| crystal | case | method | remark | result |
|---|---|---|---|---|
| the gas-phase protolysis RhCl(PF3)2 + HCOOH → Rh(HCOO)(PF3)2 + HCl | - | ωB97X-D3(BJ) | - | R_Rh–Cl (reacting bond in reactant 1) 2.26 angstrom; MBO(Rh–Cl) for the reacting bond in the first reactant 0.86; first reactant's Hirshfeld charge on rhodium 0.13 e; r(H-O) for the reacting bond of reactant 2 0.97 angstrom; Mayer bond order of the reacting H-O bond in the second reactant 0.95 |
| intermediate along the RhCl(CO)$_{2}$ + Si$_{2}$Cl$_{6}$ → Rh(SiCl$_{3}$)(CO)$_{2}$ + SiCl$_{4}$ silylation pathway in the gas phase | singlet, containing the reactant's Rh–Cl bond and the product's Rh–Si bond but no other reacting bond | ωB97X-D3(BJ) | - | Rh–Cl separation for the bond that undergoes scission in the reaction 2.29 angstrom; Mayer bond order of the reaction's scissile Rh–Cl bond 0.98; length of the silicon–silicon bond that breaks during the reaction 3.22 angstrom; Mayer index for the Si–Si bond that undergoes scission 0.09; Rh–Si distance (bond formed in the reaction) 2.30 angstrom; MBO(Rh–Si) for the bond formed during the reaction 0.85 |
| gaseous RhCl(PF3)2 | name: chlorobis(trifluorophosphine)rhodium | ωB97X-D3(BJ) | - | Rh–Cl interatomic distance 2.257 angstrom; center-to-ligand d$_{min}$(Rh–P) 2.080 angstrom; longest Rh(center)–P(ligand) distance 2.143 angstrom; θ$_{min}$(Cl–Rh–P) 92 deg; widest angle at rhodium between Rh–Cl and Rh–P bonds 175 deg; θ_P-Rh-P 92 deg |
| gaseous RhClBr2 | name: dibromochlororhodium | ωB97X-D3(BJ) | a ground state's spin is unsure | Rh–Cl interatomic distance 2.158 angstrom; distance from central Rh to ligand Br 2.288 angstrom; θ_Br-Rh-Br 100 deg; θ(Br–Rh–Cl) 103 deg |
| gas-phase proton-transfer reaction RhCl₃ + N₂H₄ → Rh(NH₂NH)Cl₂ + HCl | - | ωB97X-D3(BJ) | a ground state's spin is unsure | R_Rh–Cl (reacting bond in reactant 1) 2.16 angstrom; MBO(Rh–Cl) for the reacting bond in the first reactant 1.09; first reactant's Hirshfeld charge on rhodium 0.47 e |
| activated complex through which RhCl(CO)$_{2}$ and BH$_{3}$ exchange ligands in the gas phase to form RhH(CO)$_{2}$ and BH$_{2}$Cl | singlet PES, step 2/2 | ωB97X-D3(BJ) | - | Rh–Cl separation for the bond that undergoes scission in the reaction 2.70 angstrom; Mayer bond order of the reaction's scissile Rh–Cl bond 0.23; B–H separation for the bond that undergoes scission in the reaction 1.38 angstrom; Mayer bond order of the reaction's scissile B–H bond 0.54; Rh–H distance (bond formed in the reaction) 1.72 angstrom; MBO(Rh–H) for the bond formed during the reaction 0.37 |
| RhCl(CO)$_{2}$···HI precursor complex on the gas-phase protolysis pathway to RhI(CO)$_{2}$ + HCl | singlet spin state | ωB97X-D3(BJ) | - | Rh–Cl separation for the bond that undergoes scission in the reaction 2.32 angstrom; Mayer bond order of the reaction's scissile Rh–Cl bond 0.69; H–I separation for the bond that undergoes scission in the reaction 1.62 angstrom; Mayer bond order of the reaction's scissile H–I bond 0.93; Rh–I distance (bond formed in the reaction) 2.65 angstrom; MBO(Rh–I) for the bond formed during the reaction 0.50 |
| transition state for protolytic elimination of HCl from RhCl(CO)₂ + (CH₃)₂NNH₂ to form Rh(CH₃N(CH₃)NH)(CO)₂ in the gas phase | singlet-state reaction | ωB97X-D3(BJ) | - | breaking Rh–Cl bond length 3.51 angstrom; Mayer bond order for the Rh-Cl bond being cleaved 0.10; breaking H–N bond length 1.11 angstrom; Mayer bond order for the H-N bond being cleaved 0.67; forming Rh–N bond length 2.05 angstrom; Mayer bond order between the bond-forming Rh and N atoms 0.84 |
| transition state for formation of Rh(SiH₃)(PF₃)₂ and HCl from RhCl(PF₃)₂ and SiH₄ by homogeneous vapor-phase silylation | singlet-state reaction | ωB97X-D3(BJ) | - | breaking Rh–Cl bond length 2.43 angstrom; Mayer bond order for the Rh-Cl bond being cleaved 0.54; breaking H–Si bond length 2.01 angstrom; Mayer bond order for the H-Si bond being cleaved 0.21; forming Rh–Si bond length 2.45 angstrom; Mayer bond order between the bond-forming Rh and Si atoms 0.71 |
| gas-phase formation of Rh(SiHCl₂)(PF₃)₂ and HCl from RhCl(PF₃)₂ and SiH₂Cl₂ by silylation | - | ωB97X-D3(BJ) | - | R_Rh–Cl (reacting bond in reactant 1) 2.26 angstrom; MBO(Rh–Cl) for the reacting bond in the first reactant 0.86; first reactant's Hirshfeld charge on rhodium 0.13 e; r(H-Si) for the reacting bond of reactant 2 1.47 angstrom; Mayer bond order of the reacting H-Si bond in the second reactant 0.94 |
| gas-phase ligand-exchange intermediate (reactants RhCl(PF₃)₂ + BH₃, products RhH(PF₃)₂ + BH₂Cl) | spin singlet, original and newly formed bonds coexisting | ωB97X-D3(BJ) | - | Rh–Cl separation for the bond that undergoes scission in the reaction 2.34 angstrom; Mayer bond order of the reaction's scissile Rh–Cl bond 0.53; B–H separation for the bond that undergoes scission in the reaction 1.36 angstrom; Mayer bond order of the reaction's scissile B–H bond 0.52; Rh–H distance (bond formed in the reaction) 1.72 angstrom; MBO(Rh–H) for the bond formed during the reaction 0.40 |
| silyl-transfer reaction RhCl(CO)$_{2}$ + Si$_{2}$Cl$_{6}$ → Rh(SiCl$_{3}$)(CO)$_{2}$ + SiCl$_{4}$ in the gas phase | - | ωB97X-D3(BJ) | - | R_Rh–Cl (reacting bond in reactant 1) 2.24 angstrom; MBO(Rh–Cl) for the reacting bond in the first reactant 0.84; first reactant's Hirshfeld charge on rhodium 0.27 e; length of the Si-Si bond of the second reactant that undergoes reaction 2.31 angstrom; Mayer bond index of the reacting Si–Si bond of the second reactant 0.90; Hirshfeld stockholder charge on the Si atom where the second reactant reacts 0.24 e |
| pre-reactive complex of the abstraction RhCl(CO)$_{2}$ + CH$_{3}$ → Rh(CO)$_{2}$ + CH$_{3}$Cl in the gas phase | S = 1/2 | ωB97X-D3(BJ) | - | Rh–Cl separation for the bond that undergoes scission in the reaction 2.32 angstrom; Mayer bond order of the reaction's scissile Rh–Cl bond 0.91; C–Cl distance (bond formed in the reaction) 4.28 angstrom; MBO(C–Cl) for the bond formed during the reaction 0.06 |
| activated complex in the gas-phase protolytic reaction between RhCl(CO)$_{2}$ and HCOOH that yields Rh(HCOO)(CO)$_{2}$ and HCl | along the singlet reaction coordinate | ωB97X-D3(BJ) | - | breaking Rh–Cl bond length 2.45 angstrom; Mayer bond order for the Rh-Cl bond being cleaved 0.45; breaking H–O bond length 1.51 angstrom; Mayer bond order for the H-O bond being cleaved 0.14; forming Rh–O bond length 2.04 angstrom; Mayer bond order between the bond-forming Rh and O atoms 0.36 |